r2SCAN+rVV10 gives a 3-atom Sb cluster on bare RuAl(110) (unreacted with the surface) (remark: this method missed its lab check; the program warned about an electronic state; the slab's magnetism may be an artefact) an E(heaped or upright) − E(flat-lying) of 2.79 eV.
RPBE predicts that a 2-atom Al cluster on the bare RuO2(110) surface (adsorption only, no surface reaction) (remark: the same calculation in r2SCAN+rVV10 missed its lab check; rests on an intact structure that is metastable against reacting with the surface; the slab's magnetism may be an artefact; the heaped form may be barely stable, or a saddle) has an E(heaped or upright) − E(flat-lying) of 2.75 eV.
rev-vdW-DF2 predicts that Ru_3 adsorbed on Cl-covered α-cristobalite SiO2(101) (4.9 Cl/nm²) (adsorption only, no surface reaction) (remark: the same calculation in r2SCAN+rVV10 missed its lab check; rests on an intact structure that is metastable against reacting with the surface) has an E(heaped or upright) − E(flat-lying) of -0.07 eV.
r2SCAN+rVV10 predicts that 4-atom Bi nucleus on an Al(111) substrate (adsorption only, no surface reaction) (remark: this method missed its lab check) has an E(heaped or upright) − E(flat-lying) of 0.67 eV.
PBEsol gives 6-atom Zn nucleus on a Mo(110) substrate (adsorption only, no surface reaction) (remark: the same calculation in r2SCAN+rVV10 missed its lab check) an E(heaped or upright) − E(flat-lying) of 0.95 eV.
rev-vdW-DF2 gives a cluster of 4 Al atoms on adsorbate-free Si(100) in the p(2×2) buckled-dimer reconstruction (adsorption only, no surface reaction) (remark: the same calculation in r2SCAN+rVV10 missed its lab check) an E(heaped or upright) − E(flat-lying) of 1.68 eV.
HSE06+D3(BJ)//r2SCAN+rVV10 gives a 4-atom zinc nucleus on the surface of monolayer WS2 (adsorption only, no surface reaction) (remark: the same calculation in r2SCAN+rVV10 missed its lab check) an E(heaped or upright) − E(flat-lying) of 0.00 eV.
rev-vdW-DF2 predicts that a 2-atom Mn cluster on the bare GaAs(110) surface (adsorption only, no surface reaction) (remark: the same calculation in r2SCAN+rVV10 missed its lab check; an atom lies within the surface; the heaped form may be barely stable, or a saddle) has an E(heaped or upright) − E(flat-lying) of -0.38 eV.
RPBE gives 4-atom Sb nucleus on a Co(0001) substrate (adsorption only, no surface reaction) (remark: the same calculation in r2SCAN+rVV10 missed its lab check; a larger cell may hold a lower, longer shape) an E(heaped or upright) − E(flat-lying) of 2.35 eV.
r2SCAN+rVV10 predicts that a 6-atom Rh cluster on hydroxylated monoclinic HfO2(-111), with 2.3 terminal OH and 2.3 bridging OH per nm² (unreacted with the surface) (remark: this method missed its lab check) has an E(heaped or upright) − E(flat-lying) of -1.76 eV.
RPBE gives a 6-atom Cu cluster on the bare IrO2(110) surface (adsorption only, no surface reaction) (remark: the same calculation in r2SCAN+rVV10 missed its lab check; the thin slab distorts) an E(heaped or upright) − E(flat-lying) of 0.27 eV.
RPBE gives a 4-atom Nb cluster on Cu(100) (unreacted with the surface) (remark: the same calculation in r2SCAN+rVV10 missed its lab check) an E(heaped or upright) − E(flat-lying) of 1.49 eV.
RPBE gives 5-atom Zn nucleus on an Ir(111) substrate (adsorption only, no surface reaction) (remark: the same calculation in r2SCAN+rVV10 missed its lab check) an E(heaped or upright) − E(flat-lying) of 0.40 eV.
r2SCAN+rVV10 in VASP gives a 4-atom magnesium nucleus on the surface of monolayer MoTe2 (adsorption only, no surface reaction) (remark: this method missed its lab check) an E(heaped or upright) − E(flat-lying) of 0.01 eV.
rev-vdW-DF2 gives a 5-atom Ir cluster on the bare m-WO3(001) surface (adsorption only, no surface reaction) (remark: the same calculation in r2SCAN+rVV10 missed its lab check; the flat form isn't level) an E(heaped or upright) − E(flat-lying) of -1.31 eV.
PBEsol gives a supported Mo_5 cluster on bare hex-La2O3(0001) (adsorption only, no surface reaction) (remark: the same calculation in r2SCAN+rVV10 missed its lab check) an E(heaped or upright) − E(flat-lying) of -0.38 eV.
rev-vdW-DF2 predicts that Sn5 supported on 4H-SiC(0001) with one H bonded to every surface Si atom (adsorption only, no surface reaction) (remark: the same calculation in r2SCAN+rVV10 missed its lab check; the flat form may be barely stable, or a saddle) has an E(heaped or upright) − E(flat-lying) of -0.96 eV.
r2SCAN+rVV10 predicts that a 6-atom Re cluster on Rh(111) (unreacted with the surface) (remark: this method missed its lab check; the program warned about an electronic state; the slab's magnetism may be an artefact) has an E(heaped or upright) − E(flat-lying) of 0.57 eV.
r2SCAN+rVV10 gives a 4-atom Mn cluster on TiN(111), with a full layer of O in the places of the next N (unreacted with the surface) (remark: this method missed its lab check; an idealized termination) an E(heaped or upright) − E(flat-lying) of 0.54 eV.
r2SCAN+rVV10 predicts that a supported Cu_5 cluster on the θ-TaN(0001) surface with a complete NH layer in the next N positions (adsorption only, no surface reaction) (remark: this method missed its lab check; rests on an intact structure that is metastable against reacting with the surface; the program warned about an electronic state; the slab's magnetism may be an artefact; an idealized termination; the flat form isn't level) has an E(heaped or upright) − E(flat-lying) of -0.49 eV.
r2SCAN+rVV10 gives Fe_4/1T-HfS2 (monolayer) (adsorption only, no surface reaction) (remark: this method missed its lab check) an E(heaped or upright) − E(flat-lying) of 0.57 eV.
r2SCAN+rVV10 gives a cluster of 3 Bi atoms on adsorbate-free Ge(100) in the p(2×2) buckled-dimer reconstruction (adsorption only, no surface reaction) (remark: this method missed its lab check; may include a change of the surface itself) an E(heaped or upright) − E(flat-lying) of 0.52 eV.
r2SCAN+rVV10 gives a 6-atom Sb cluster on monolayer MoSe2 (unreacted with the surface) (remark: this method missed its lab check; the flat form isn't level) an E(heaped or upright) − E(flat-lying) of -1.88 eV.
HSE06+D3(BJ)//r2SCAN+rVV10 gives a 6-atom Bi cluster on the bare InP(110) surface (adsorption only, no surface reaction) (remark: the same calculation in r2SCAN+rVV10 missed its lab check; the flat form isn't level) an E(heaped or upright) − E(flat-lying) of -0.37 eV.
rev-vdW-DF2 predicts that a 6-atom Nb cluster on bare MgO(100) (unreacted with the surface) (remark: the same calculation in r2SCAN+rVV10 missed its lab check; the program warned about an electronic state) has an E(heaped or upright) − E(flat-lying) of -1.27 eV.
PBEsol predicts that a 5-atom Al cluster on the bare TiC(100) surface (adsorption only, no surface reaction) (remark: the same calculation in r2SCAN+rVV10 missed its lab check; a larger cell may hold a lower, longer shape) has an E(heaped or upright) − E(flat-lying) of 0.86 eV.
RPBE predicts that a supported Fe_4 cluster on bare WC(0001), W-terminated (adsorption only, no surface reaction) (remark: the same calculation in r2SCAN+rVV10 missed its lab check) has an E(heaped or upright) − E(flat-lying) of 1.24 eV.
r2SCAN+rVV10 gives a 3-atom In cluster on bare NiAl(110) (unreacted with the surface) (remark: this method missed its lab check) an E(heaped or upright) − E(flat-lying) of 0.82 eV.
r2SCAN+rVV10 predicts that the Ru cluster of 4 atoms on β-Si3N4(10-10) carrying 4.5 NH2/nm² and 4.5 NH/nm² (adsorption only, no surface reaction) (remark: this method missed its lab check; may include a change of the surface itself; an atom lies within the surface; a lower flat form between the capping groups may have been missed; rests on an intact structure that is metastable against reacting with the surface) has an E(heaped or upright) − E(flat-lying) of -0.39 eV.
PBEsol gives Pt_6 on clean rutile TiO2(110) (adsorption only, no surface reaction) (remark: the same calculation in r2SCAN+rVV10 missed its lab check; depends on the slab's thickness) an E(heaped or upright) − E(flat-lying) of 0.03 eV.
r2SCAN+rVV10 predicts that a 4-atom Sb cluster on Ru(0001) covered by a full monolayer of H in fcc hollow sites (adsorption only, no surface reaction) (remark: this method missed its lab check) has an E(heaped or upright) − E(flat-lying) of 1.83 eV.
rev-vdW-DF2 predicts that a 4-atom Re cluster on a free monolayer of MoS2, with one top S in 16 missing (unreacted with the surface) (remark: the same calculation in r2SCAN+rVV10 missed its lab check; rests on an intact structure that is metastable against reacting with the surface; the flat form isn't level) has an E(heaped or upright) − E(flat-lying) of -1.74 eV.